{"formula": "Sn dopant on the Zn sublattice at the (21-30)-plane 180° domain wall in wurtzite ZnO", "case": "IDB* with kinks 2.5 u.c. apart, migration step = shift of the existing kinks, q = +2, A_wall = 89 Å² per defect", "xc": "r2SCAN+rVV10", "remark": "not checked against measurements; uncorrected for its images' field, which can attract the wall", "energy barrier for the domain wall to step through the defect in the easier direction [eV]": 0.127, "E_b (wall step through the defect, harder direction) [eV]": 0.131, "largest overall uphill energy for the domain wall to get past the defect, easier of the two directions [eV]": 0.794, "overall migration barrier of the domain wall past the defect in the harder direction [eV]": 0.806}
{"formula": "Ba dopant on the Al sublattice at the (11-20)-plane 180° domain wall in wurtzite AlN", "case": "armchair IDB with a defect of charge -1 per 107 Å² of wall, coherent flat-wall migration", "xc": "r2SCAN+rVV10", "remark": "not checked against measurements; uncorrected for its images' field, which can attract the wall", "energy barrier for the domain wall to step through the defect in the easier direction [eV]": 2.115, "E_b (wall step through the defect, harder direction) [eV]": 2.116, "largest overall uphill energy for the domain wall to get past the defect, easier of the two directions [eV]": 2.525, "overall migration barrier of the domain wall past the defect in the harder direction [eV]": 2.525}
{"formula": "a vacancy of N at the 180° domain wall on (11-20) in wurtzite GaN", "case": "the armchair inversion boundary, charge +1, one defect per 114 Å² of wall, wall moving held flat", "xc": "r2SCAN on r2SCAN+rVV10 geometries", "remark": "not checked against measurements; uncorrected for its images' field, which can attract the wall", "energy barrier for the domain wall to step through the defect in the easier direction [eV]": 1.974, "E_b (wall step through the defect, harder direction) [eV]": 1.974, "largest overall uphill energy for the domain wall to get past the defect, easier of the two directions [eV]": 2.555, "overall migration barrier of the domain wall past the defect in the harder direction [eV]": 2.555}
{"formula": "F-for-O substitution at the (010)-plane 180° ferroelectric domain wall in o-phase (Pca2_1) HfO2", "case": "tetragonal order retained and polar layers in registry across the DW, defect charge +1, site (0.25, 0.75, 0.25) of the nonpolar reference cell, O site coordination 3, 1 defect/53 Å² of DW, DW propagation by intra-tetrahedral O displacement", "xc": "LDA on r2SCAN+rVV10 geometries", "remark": "not checked against measurements; uncorrected for its images' field, which can attract the wall; may be far too low, as this method favours a form midway through the step", "energy barrier for the domain wall to step through the defect in the easier direction [eV]": 0.244, "E_b (wall step through the defect, harder direction) [eV]": 0.245}
{"formula": "La-for-Hf substitution at the (010)-plane 180° ferroelectric domain wall in o-phase (Pca2_1) HfO2", "case": "with the tetragonal pattern reversed and the polar layers in register, which is locally Pbca, at -2% biaxial strain across the polar axis, charge -1, defect at (0, 0, 0) of the non-polar parent's cell, one defect per 52 Å² of wall, wall moving with oxygen crossing the cation plane", "xc": "r2SCAN on r2SCAN+rVV10 geometries", "remark": "not checked against measurements; uncorrected for its images' field, which can attract the wall", "energy barrier for the domain wall to step through the defect in the easier direction [eV]": 0.775, "E_b (wall step through the defect, harder direction) [eV]": 0.882, "largest overall uphill energy for the domain wall to get past the defect, easier of the two directions [eV]": 0.921, "overall migration barrier of the domain wall past the defect in the harder direction [eV]": 0.987}